Simulation summary

Ag-Pd-Au-Sn compound AgPd2AuSn2 (space group P-3m1), (10-10) surface plane, d_slab = 16.1 Å by LDA (remark: doubtful: it includes the strain energy of another functional's geometry) → surface energy σ 1.26 J m-2
alpha-cobalt metal(0001) surface (space group P6_3/mmc), d_slab = 15.9 Å by PBE → D(E) averaged from about 0.2 eV below to about 0.2 eV above E_F 0.860 states/eV per atom, degree of spin polarisation around E_F -64.98 %, max. atomic spin moment m_s 1.699 Bohr magnetons
Si9Ge3N16 (space group P1), neutral missing Si atom (site 7 of 9), relative to the pure elements, supercell of 28 atoms by MACE-MPA-0 (machine-learned potential) → formation energy E_f 11.56 eV
scandium indium gallium oxide Sc2InGaO6 (space group P-3m1) by MACE-MPA-0 (machine-learned potential) → modulus of rigidity (Hill average) 41.90 GPa, Young's modulus E in the Hill approximation 114.8 GPa, C11 221.8 GPa, C12 182.9 GPa, C13 76.34 GPa, C33 231.9 GPa
Nb-Cd compound NbCd3 (space group Pm-3m), (111) surface plane, d_slab = 4.9 Å by r2SCAN → D(E) averaged from about 0.2 eV below to about 0.2 eV above E_F 0.998 states/eV per atom
scandium copper gold silicide Sc3CuAu2Si3 (space group Amm2) by PBEsol → D(E) averaged from about 0.4 eV below to about 0.4 eV above E_F 0.264 states/eV per atom, ΔE_mix vs. P31m ScCuSi and P31m ScAuSi -5.633 meV per atom
Cd6TeS3Se2 (space group Cm), neutral missing Cd atom (site 6 of 6), relative to the pure elements, supercell of 36 atoms by PET-OMat-S+D3(BJ) (machine-learned potential) → formation energy E_f 3.05 eV
sodium lithium rhodium oxide Na2LiRh3O6 (space group C2/m) by PBEsol → V/N 10.3 A^3/atom